Calculated properties

monoclinic Cl6MgMn2 (space group C2/m), sheet, 1-layer slab by HISS (remark: not the ground state) => largest spin moment on one atom 4.644 μB
monoclinic MoReS3Te (space group Pm), sheet, 1-layer slab by HSE06+D3(BJ) => density of states within about 0.2 eV of the Fermi level 0.465 states/eV per atom
hexagonal AgCuSr (space group P-6m2), (11-20) surface plane, d_slab = 13.4 Å by mBEEF (remark: doubtful: it includes the strain energy of another functional's geometry) => surface energy 0.70 J/m2
rhombohedral Nb3W (space group R-3m) by r2SCAN+SOC => density of states within about 0.2 eV of the Fermi level 1.119 states/eV per atom, mean Fermi velocity 5.551 10⁵ m/s
monoclinic ClF3HNa5 (space group Cm) by PBEsol => electron effective mass 0.68 m_e
hexagonal Ru5W (space group P-62m), (10-10) surface plane, d_slab = 16.3 Å by MACE-MPA-0 (machine-learned potential) => surface energy 3.06 J/m2
monoclinic Sc5SnTe5 (space group C2/m) by r2SCAN+SOC => density of states within about 0.4 eV of the Fermi level 0.309 states/eV per atom
cubic AlFeNiTi (space group F-43m), neutral Ni monovacancy (VNi), periodic cell with 32 atoms by r2SCAN (remark: doubtful: the cell, or its vacuum, may be too small for this result) => largest spin moment on one atom 1.429 μB
In5NiY3, (10-10) film, ~13 Å thick, indexed on the ordered crystal's axes, outermost In replaced by Ga by HISS => calculated band gap 0.00 eV
Zr2CoNi (space group P21/m), (010) surface, 4.0 Å film by LDA => density of states within about 0.2 eV of the Fermi level 1.094 states/eV per atom
In3PdSc4, (110) film, thickness t ≈ 9 Å (ordered-cell indices) by HSE12s => density of states within about 0.2 eV of the Fermi level 0.550 states/eV per atom
orthorhombic Cl2I2Nb (space group Immm), neutral I monovacancy (VI) (site 2 of 2), periodic cell with 40 atoms by r2SCAN+D3(BJ) => net spin moment of the cell 1 μB, largest spin moment on one atom 0.162 μB
tetragonal HfMoZnZr (space group P4mm), (110) surface plane, d_slab = 11.9 Å by WC => density of states within about 0.2 eV of the Fermi level 1.030 states/eV per atom
Ti3Cu2Al (space group P4/mmm) by optB88-vdW => density of states within about 0.4 eV of the Fermi level 1.066 states/eV per atom
awaruite (FeNi3), (311) surface plane, d_slab = 5.3 Å by LDA => magnetic moment 1.23 μB/atom
CuPd2Sc, (100) film, ~10 Å thick ({110} of the parent tetragonal lattice), outermost Cu replaced by Ag by HSE06 => work function 3.77 eV